Calculated properties

At the rev-vdW-DF2 level, the band of the antisymmetric P-H stretch of PH2 bonded to Ge (one mode per cell) at the reacting site after the step PH3(g) → PH2* + H* (at two bonded surface atoms (bare Ge and bare Ge)) on otherwise H-covered Ge(110) (1.4 nm² cell) (remark: the product may have lower forms) shows an ω_harm of 2306 cm-1.
At the ωB97M(2)//PBE0-D3(BJ) level, the gas-phase reaction AlH2(OEt) → AlH3 + MeCHO (remark: not checked against measurements; the saddle lies below the separated products) shows a Δ‡H at 298 K (one step) of 151.3 kJ/mol.
According to harmonic transition-state theory on rev-vdW-DF2, MoO(NH2)Cl3* + H* → MoO(NH2)Cl2* + HCl* on the Mo/N-terminated β-Mo2N(001) surface (remark: this method missed its lab check on barriers; close to its periodic image, so may depend on the cell's size; probably too high; only an estimate, as no saddle converged) has a log10 of the forward rate constant in s⁻¹ at 200 °C, per site at unit coverages of -0.4, a log10 of the forward rate constant in s⁻¹ at 300 °C, per site at unit coverages of 2.2, a log10 of the forward rate constant in s⁻¹ at 400 °C, per site at unit coverages of 4.1 and a log10 of the reverse reaction rate per site in s⁻¹ at unit coverages and 300 °C of 11.4.
According to HSE06 ΔSCF on r2SCAN+rVV10 geometries, a C atom (bonded to 3 H and Ga; C-Ga 1.96 Å) of intact adsorbed GaMe3 on bare monoclinic HfO2(-111) (coverage 0.76 per nm²) (remark: not checked against measurements) has a C 1s binding energy shift with respect to C bound to 3 H and one Ga in gaseous trimethylgallium of -1.23 eV.
At the hybrid DFT (HSE06) level, a manganese-on-gallium substitution in hexagonal GaN (spin state with total moment 4 μB for defect charge 0 and 5 μB for defect charge -1) (remark: such values missed their lab check) shows a Franck–Condon shift d_FC in charge state 0, from the geometry of charge state -1 of 0.65 eV, a HR factor, q = 0, starting at the q = -1 geometry of 10, an effective phonon energy at charge 0, 0/-1 configuration coordinate of 57 meV, a Franck–Condon shift d_FC in charge state -1, from the geometry of charge state 0 of 0.72 eV, a HR factor, q = -1, starting at the q = 0 geometry of 12 and an effective phonon energy at charge -1, 0/-1 configuration coordinate of 55 meV.
According to DFT-PBEsol, Al0.67Sc0.33N (wurtzite), Y content 16.7% of cation sites ((0001) growth plane, -3% biaxial strain, disorder represented by a single quasi-random Al24Sc16Y8N48 supercell) (remark: not checked against measurements) has a static dielectric constant in the c-plane, strain-clamped of 11.07 and an ε_zz (static, z ∥ c) at constant strain of 14.29.
According to harmonic transition-state theory on optB88-vdW//rev-vdW-DF2, the elementary step SiF2N(CH3)2* → SiFN(CH3)2* + F* on the Si-terminated (011) surface of IrSi (axes b < a < c) (remark: the same calculation in rev-vdW-DF2 missed its lab check on barriers) has a decadic logarithm of the forward rate coefficient in s⁻¹ at 200 °C of 5.4, a decadic logarithm of the forward rate coefficient in s⁻¹ at 300 °C of 6.7, a decadic logarithm of the forward rate coefficient in s⁻¹ at 400 °C of 7.6 and a log10 of the reverse reaction rate per site in s⁻¹ at unit coverages and 300 °C of 4.9.
At the transition-state theory with Eckart tunneling on PW6B95-D3(BJ)//ωB97X-D3(BJ) level, the gas-phase reaction Si(CH3)3(N(CH3)2) + cyclo[CH2SiH2CH2SiH2] → Si(CH3)3(CH2SiH2CH2SiH2N(CH3)2) (second reactant: a molecular model of a carbosilane ring of two Si; surface modeled: a low-k organosilicate) (remark: not checked against measurements) shows a decadic logarithm of the reaction rate constant in cm³ per molecule per second at 100 °C in the high-pressure limit of -35.9, a decadic logarithm of the reaction rate constant in cm³ per molecule per second at 200 °C in the high-pressure limit of -31.9, a decadic logarithm of the reaction rate constant in cm³ per molecule per second at 300 °C in the high-pressure limit of -29.2 and a decadic logarithm of the reaction rate constant in cm³ per molecule per second at 400 °C in the high-pressure limit of -27.3.
At the r2SCAN+rVV10 level, a 180° (11-20) domain wall in the R3c phase of LiTaO3 (Y wall, +2% biaxial strain perpendicular to the polar axis) shows a mean Li bond length inside a domain of 2.188 Å, a mean Ta bond length inside a domain of 1.994 Å, an average lithium bond length at the domain wall of 2.207 Å, an average tantalum bond length at the domain wall of 1.989 Å, a mean bond length of Li at the moving wall's transition state of 2.199 Å and a mean bond length of Ta at the moving wall's transition state of 1.989 Å.
At the LAK on r2SCAN geometries level, an In atom (neighbours O at 1.99, 2.05, 2.07 and 2.13 Å; nearest metal In at 3.17 Å; 3.59 Å from the defect) at an O vacancy holding one H (charge 0; as H on metal; the missing O was bonded to 3 In; nearest metals In at 1.9 Å, In at 2.1 Å, Ga at 3.2 Å, In at 3.3 Å and In at 3.5 Å) in In-Ga-O in the amorphous phase (In:Ga at. ratio 1:1) (remark: not checked against measurements; a learned potential made the glass; it may ionize in a larger cell; the isotropic part lacks core polarization; this form is never the stable one in HSE06) shows a Fermi contact term for ¹¹⁵In of 61.6 MHz, a smallest-magnitude principal value of the ¹¹⁵In hyperfine tensor of 59.3 MHz, an intermediate-magnitude principal value of the ¹¹⁵In hyperfine tensor of 59.8 MHz and an A_max(¹¹⁵In) (hyperfine principal value of largest magnitude) of 65.6 MHz.
At the vdW-DF2 level, bis(bis(trimethylsilyl)amido)germanium adsorbed on bare Cu(111) (molecular adsorbate, areal density 0.67 nm⁻²) shows a shortest Ge_ads–Cu_surf bond distance of 2.57 Å.
According to r2SCAN + Boltzmann transport with a constant mean free path, Zn2SrGe2 (I4/mmm, No. 139) (r2SCAN-relaxed structure) (remark: not checked against measurements) has a transverse ordinary magnetoresistance Δρ/ρ_0 (three-axis mean, B × mean free path = 100 T·nm) of 3.9 %, a transverse ordinary magnetoresistance Δρ/ρ_0 (three-axis mean, B × mean free path = 1000 T·nm) of 93 %, a longitudinal Lorentz-force magnetoresistance Δρ/ρ_0 (three-axis mean, B × mean free path = 100 T nm) of 2.0 % and a longitudinal Lorentz-force magnetoresistance Δρ/ρ_0 (three-axis mean, B × mean free path = 1000 T nm) of 24 %.